First-principles data

At the B2GP-PLYP-D3(BJ)//ωB97X-D3(BJ) level, the gas-phase dissociative ionization e⁻ + Hf(NMe2)(OH) → Hf(OH) + NMe2⁺ (rearranged) + 2 e⁻ (remark: not checked against measurements) shows a thermodynamic threshold energy at 0 K of 9.77 eV. At the CCSD(T)//ωB97X-D3(BJ) level, the gas-phase dissociative ionization e⁻ + P(OEt)3 → P(OEt)2⁺ + OEt + 2 e⁻ (remark: not checked against measurements; a structure keeps a stray imaginary mode) shows a thermodynamic threshold energy at 0 K of 10.24 eV. According to ωB97M-V//ωB97X-D3(BJ), the gas-phase dissociative electron attachment e⁻ + SbH2(OSiMe3) → SbH(OSiMe3)⁻ + H (remark: not checked against measurements) has a thermodynamic threshold energy at 0 K of 1.33 eV. According to PBE0-D3(BJ)//ωB97X-D3(BJ), the gas-phase dissociative ionization e⁻ + Si(OMe)3(acac) → Si(OMe)3 + acac⁺ (rearranged) + 2 e⁻ (acac: acetylacetonato) (remark: not checked against measurements) has a thermodynamic threshold energy at 0 K of 12.58 eV. At the CCSD(T)//ωB97X-D3(BJ) level, the gas-phase dissociative electron attachment e⁻ + SbCl2(NEt2) → SbCl2⁻ + NEt2 (remark: not checked against measurements; a ground state's spin is unsure) shows a thermodynamic threshold energy at 0 K of 0.59 eV. According to r2SCAN-D4//ωB97X-D3(BJ), the gas-phase dissociative electron attachment e⁻ + Co(CO)2(NO)(thf) → Co(CO)2(thf)⁻ (as loosely held pieces) + NO (thf: tetrahydrofuran) (remark: not checked against measurements; a ground state's spin is unsure) has a thermodynamic threshold energy at 0 K of 2.02 eV. At the CCSD(T)//ωB97X-D3(BJ) level, the gas-phase dissociative electron attachment e⁻ + Pt(CO)3(PH3) → Pt(CO)2(PH3)⁻ + CO (remark: not checked against measurements) shows a thermodynamic threshold energy at 0 K of -0.08 eV. According to CCSD(T)//ωB97X-D3(BJ), the gas-phase dissociative electron attachment e⁻ + ReOF4 → ReOF3 + F⁻ (remark: not checked against measurements; some of this molecule's thresholds have a large triples correction) has a thermodynamic threshold energy at 0 K of 1.34 eV. At the B2GP-PLYP-D3(BJ)//ωB97X-D3(BJ) level, the gas-phase dissociative electron attachment e⁻ + GaMe2(hmds) → GaMe2⁻ + hmds (hmds: bis(trimethylsilyl)amido) (remark: not checked against measurements) shows a thermodynamic threshold energy at 0 K of 3.38 eV. At the ωB97M-V//ωB97X-D3(BJ) level, the gas-phase dissociative electron attachment e⁻ + PH(NEtMe)2 → PH(NEtMe) + NEtMe⁻ (remark: not checked against measurements) shows a thermodynamic threshold energy at 0 K of 2.29 eV. According to PBE0-D3(BJ)//ωB97X-D3(BJ), the gas-phase ion-pair formation e⁻ + AlH(NMe2) → AlH⁻ + NMe2⁺ (rearranged) + e⁻ (remark: not checked against measurements) has a thermodynamic threshold energy at 0 K of 8.08 eV. According to ωB97M-V//ωB97X-D3(BJ), the gas-phase ion-pair formation e⁻ + V(vinyl)4 → V(vinyl)3⁺ (rearranged) + C2H3⁻ + e⁻ (remark: not checked against measurements) has a thermodynamic threshold energy at 0 K of 8.00 eV. According to CCSD(T)//ωB97X-D3(BJ), the gas-phase dissociative electron attachment e⁻ + RhCp(N2) → Rh(N2) + Cp⁻ (remark: not checked against measurements; some of this molecule's thresholds have a large triples correction; a ground state's spin is unsure) has a thermodynamic threshold energy at 0 K of 1.53 eV. At the B2GP-PLYP-D3(BJ)//ωB97X-D3(BJ) level, Mn(OH)(hfac) + e⁻ → Mn(OH) + hfac⁻ (gas-phase DEA) (hfac: hexafluoroacetylacetonato) (remark: not checked against measurements) shows a thermodynamic threshold energy at 0 K of 0.72 eV. At the r2SCAN-D4//ωB97X-D3(BJ) level, the gas-phase ion-pair formation e⁻ + GeH(NMe2) → GeH⁻ + NMe2⁺ (rearranged) + e⁻ (remark: not checked against measurements) shows a thermodynamic threshold energy at 0 K of 7.83 eV. According to PBE0-D3(BJ)//ωB97X-D3(BJ), the gas-phase dissociative ionization e⁻ + PH(NEtMe)2 → PH(NEtMe) + NEtMe⁺ (rearranged) + 2 e⁻ (remark: not checked against measurements) has a thermodynamic threshold energy at 0 K of 7.97 eV. According to PBE0-D3(BJ)//ωB97X-D3(BJ), the gas-phase ion-pair formation e⁻ + P(NEt2)2(OH) → P(NEt2)2⁺ + OH⁻ + e⁻ (remark: not checked against measurements) has a thermodynamic threshold energy at 0 K of 7.70 eV. According to ωB97M-V//ωB97X-D3(BJ), the gas-phase dissociative ionization e⁻ + PtMe3(NH2) → PtMe2(NH2)⁺ + CH3 + 2 e⁻ (remark: not checked against measurements) has a thermodynamic threshold energy at 0 K of 9.34 eV. At the CCSD(T)//ωB97X-D3(BJ) level, the TaCl<sub>4</sub>(PH<sub>3</sub>) + Cl⁺ + 2e⁻ channel in the electron ionization of gas-phase TaCl<sub>5</sub>(PH<sub>3</sub>) (remark: not checked against measurements) shows a thermodynamic threshold energy at 0 K of 16.55 eV. According to B2GP-PLYP-D3(BJ)//ωB97X-D3(BJ), the gas-phase dissociative electron attachment e⁻ + SeMe(OtBu) → Se(OtBu)⁻ + CH3 (remark: not checked against measurements) has a thermodynamic threshold energy at 0 K of 0.69 eV. At the ωB97M-V//ωB97X-D3(BJ) level, the gas-phase dissociative electron attachment e⁻ + B(iPr)3 → B(iPr)2 + iPr⁻ (remark: not checked against measurements) shows a thermodynamic threshold energy at 0 K of 4.45 eV. At the CCSD(T)//ωB97X-D3(BJ) level, the gas-phase dissociative ionization e⁻ + Ta(NtBu)(NH2) → Ta(NH2) + NtBu⁺ (rearranged) + 2 e⁻ (remark: not checked against measurements; spin-contaminated) shows a thermodynamic threshold energy at 0 K of 12.26 eV. At the PBE0-D3(BJ)//ωB97X-D3(BJ) level, the gas-phase dissociative ionization e⁻ + Zr(OMe)4(NCMe) → Zr(OMe)3(NCMe)⁺ + OCH3 + 2 e⁻ (NCMe: acetonitrile) (remark: not checked against measurements) shows a thermodynamic threshold energy at 0 K of 8.55 eV. According to ωB97M-V//ωB97X-D3(BJ), the reaction BCl<sub>2</sub>(NiPr<sub>2</sub>)(g) + e⁻ → BCl(NiPr<sub>2</sub>)(g) + Cl⁻(g) (remark: not checked against measurements) has a thermodynamic threshold energy at 0 K of 1.57 eV.